Computed values

Ba2MgBi2 (space group C2/c), Na substituting for Mg, 1 in 6 by HSE (remark: doubtful: it includes the strain energy of another functional's geometry) -> substitutional energy 0.98 eV
B2 CoSc, iridium replacing cobalt, 1 in 16 by r2SCAN+rVV10 -> substitutional energy -1.77 eV
r-Al₂Ti, molybdenum replacing aluminum (next to 8 Al and 4 Ti), 1 in 16 by GGA-PBEsol -> substitutional energy 0.69 eV
AgAlO2 (space group Pna21), P substituting for O (3-fold site), 1 in 16 by HSE -> substitutional energy 4.98 eV
Ga7P4As3 (space group Cm), S substituting for As (site 2 of 3), 1 in 9 by MS-PBEl (remark: doubtful: it includes the strain energy of another functional's geometry) -> substitutional energy 0.61 eV
Co-Au-Sn compound CoAuSn₆ (space group R-3), silver replacing gold, 1 in 4 by GGA-PBEsol -> substitutional energy 0.55 eV
CHfNZr (space group P3m1), chlorine replacing nitrogen (site 1 of 3), 1 in 9 by GGA-PBEsol -> substitutional energy 3.56 eV
Mg-Rh compound Mg₂Rh (space group P-62m), lithium replacing magnesium (12-fold site), 1 in 18 by PET-OMat-S (machine-learned potential) -> substitutional energy 0.32 eV
scandium titanium ruthenium silicide (Sc₂TiRu₃Si₃) (space group Cm), arsenic replacing silicon (next to 3 Ru, 4 Sc and 2 Ti), 1 in 9 by GGA-PBEsol (remark: doubtful: it relaxed to a cell whose proportions differ from the given one's by over 8%) -> substitutional energy -0.29 eV
Mg-Nb-Ga compound MgNbGa₂ (space group P4/mmm), aluminum replacing magnesium, 1 in 8 by r2SCAN+rVV10 -> substitutional energy -0.10 eV
PtMn (space group P4/mmm), Ta substituting for Mn, 1 in 16 by GGA-PBEsol -> substitutional energy -0.66 eV
Mg2Cd3ZnS6 (space group P3m1), Cu substituting for Cd (site 1 of 3), 1 in 12 by PET-OMat-S (machine-learned potential) -> substitutional energy 1.19 eV
calcium yttrium copper germanide (Ca₂YCu₄Ge₄) (space group C2/m), lanthanum replacing calcium, 1 in 6 by r²SCAN -> substitutional energy -0.61 eV
BaMgAsH (space group P3m1), Ge substituting for As, 1 in 9 by PET-OMat-S (machine-learned potential) -> substitutional energy 1.73 eV
NaIBr3 (space group P-1), S substituting for Br (3-fold site), 1 in 18 by DFT-LDA (remark: doubtful: it includes the strain energy of another functional's geometry) -> substitutional energy 1.63 eV
lithium iridium lead oxide (LiIrPb₂O₆) (space group R3), indium replacing lead (site 2 of 2), 1 in 8 by GGA-PBEsol -> substitutional energy -0.79 eV
AlPS₃Se (space group P1), chlorine replacing sulfur (site 2 of 3), 1 in 18 by r²SCAN -> substitutional energy 0.06 eV
Al3B3P4As2 (space group Cm), In substituting for Al (site 1 of 3), 1 in 6 by HSE -> substitutional energy 1.44 eV
La-Hf-Bi compound La₃HfBi₅ (space group P6₃/mcm), yttrium replacing lanthanum, 1 in 12 by GGA-PBEsol -> substitutional energy 0.53 eV
D024 Pd₃Ti (space group P6₃/mmc), vanadium replacing titanium (site 2 of 2), 1 in 12 by r2SCAN+rVV10 (remark: doubtful: it includes the strain energy of another functional's geometry) -> substitutional energy 1.54 eV
SnWO5 (space group C2), Bi substituting for Sn, 1 in 4 by optB86b-vdW (remark: doubtful: it includes the strain energy of another functional's geometry) -> substitutional energy 2.61 eV
rubidium lithium bismuth chloride (RbLi₂BiCl₆) (space group R-3), antimony replacing bismuth, 1 in 4 by GGA-PBEsol -> substitutional energy 0.55 eV
BaZrO₃ (barium zirconate) (space group I4/mcm), bromine replacing oxygen (6-fold site), 1 in 24 by r²SCAN -> substitutional energy 5.93 eV
ordered Cd₀.₇₅Zn₀.₂₅S (space group P-4m2), gallium replacing cadmium (site 2 of 2), 1 in 12 by DFT-LDA (remark: doubtful: it includes the strain energy of another functional's geometry) -> substitutional energy 0.65 eV